Calculated properties

According to HSE06-D3(BJ)//r2SCAN+rVV10 with a ωB97M-V cluster correction, the etch step (*O)3SnF + HF(g) + H2O(g) → (*O)2SnF2···*OH + H2O(g) (HF adding across the Sn-O back bond, with H2O as the proton's relay; Sn in place of the reacting Si atom) on (101)-oriented α-cristobalite SiO2 with 4.9 single surface silanol groups per square nanometer (computational cell spanning 1.63 nm² in the surface plane) (remark: not checked against measurements) has a co-adsorption energy of both molecules before reaction (negative if bound) of -1.66 eV, a reaction energy (from the separated reactants to the separated products) of -0.78 eV, a reaction energy (from the separated reactants to the adsorbed products, before desorption) of -1.51 eV and a desorption energy of the gaseous product of 0.73 eV.